Simulation summary

Within RPBE ΔSCF on r2SCAN+rVV10 geometries, a surface Co atom (bonded to H and 7 Si; 0.6 Å below the adsorbate-free surface's top heavy atom) beside reacted SiH(NMe2)3 (split into C6H18N3Si (on Co and Si) and H (on Co)) on clean CoSi2(111) with the surface stacking sequence Si/Co/Si (coverage 0.91 per nm²) (remark: its lab check passed, but had no case like this; other products may be lower) is found to have a XPS chemical shift of Co 2p3/2 from the substrate component of -0.01 eV. A top Zr atom (originally bonded to 6 O) carrying 3 CH3COO (the surface has 3 H on its O atoms) on bare monoclinic ZrO2(-111) (1.33 nm² cell) was studied in r2SCAN+rVV10 (remark: a state may be metastable), where its Zr Bader charge equals 2.72 e, its summed ligand Bader charge equals -2.25 e, its outward displacement of the Zr atom equals 0.10 Å, its bond length from the Zr atom to its nearest bonded surface atom equals 2.08 Å and its number of bonds still linking the Zr atom to the surface equals 5. Within ωB97M-V//ωB97X-D3(BJ), the gas-phase DEA reaction TiH3 + e⁻ → TiH2⁻ + H (remark: not checked against measurements; a ground state's spin is unsure) is found to have a thermodynamic threshold (T = 0 K) of 1.98 eV. the fluorine–indium neutral-atom pair in isolation (lowest electronic state found, relative to the separate atoms) was studied in scalar-relativistic CCSD(T) (remark: not checked against measurements), where its pair potential V(r) at r = 1.1 Å equals 42.87 eV, its pair potential V(r) at r = 1.2 Å equals 23.91 eV, its pair potential V(r) at r = 1.3 Å equals 11.87 eV, its pair potential V(r) at r = 1.4 Å equals 4.410 eV, its pair potential V(r) at r = 1.5 Å equals -0.125 eV and its pair potential V(r) at r = 1.6 Å equals -2.811 eV. Within r2SCAN+rVV10, polar orthorhombic (Pca21) Hf0.5Zr0.5O2 with La on 6.25% of the cation sites and compensating vacancies on 1.56% of the O sites ((001) film at -1% biaxial strain, one quasi-random Hf15Zr15La2O63 cell, uniform polarization reversal through the tetragonal structure) (remark: the tetragonal structure is distorted) is found to have an anion switching displacement relative to the cations (mean) of 0.526 Å and an average effective charge carried by an anion during switching of -2.00 e. An In atom (with a share of the trapped electrons; neighbours O at 2.11, 2.16 and 2.34 Å; nearest metal Ga at 2.65 Å; 2.75 Å from the defect) at interstitial H (charge -1; as a hydroxyl; nearest metals Ga at 2.3 Å, In at 2.5 Å, In at 2.7 Å, In at 2.9 Å and Zn at 3.2 Å) in amorphous indium gallium zinc oxide with an atomic ratio of In:Ga:Zn = 2:2:1 was studied in r2SCAN (remark: a learned potential made the glass; metals trap two of the electrons, and in HSE06 such forms are almost never as stable as charge +1), where its gain ΔN_s in sphere-integrated s-state occupation, referenced to the same atom in the defect-free system equals 0.14. Within rev-vdW-DF2, the reaction BN(CH3)2* → N(CH3)2* + B* on Mo(111) is found to have a B-N bond length in the transition state (breaking bond) of 2.27 Å, an abs(ν_imag) at the TS, rigid slab of 233 1/cm, a Q_ads^TS (Bader, net) of -0.95 e and a ZPE correction to the forward barrier of -0.07 eV. Within PBE0-D3(BJ)/SMD//B3LYP-D4, aqueous Si–O hydrolysis (cluster: Si(OH)3-OSiH3, model for: SiO2, reagent: H2O, assisting species: H2SO4) (3 further explicit waters, etchant at 1 mol/L, its parts already together, associative path) (remark: this method missed its lab check; in ωB97M-V/SMD it lies below a neighboring minimum, so is no barrier from that side) is found to have a G_rel of the 2nd TS (H transfer, 25 °C, reference: reactants at infinite separation) of 70.8 kJ mol⁻¹ and a Gibbs free energy of TS3 (Si-O bond cleavage) relative to the separated reactants at 25 °C of 75.0 kJ mol⁻¹.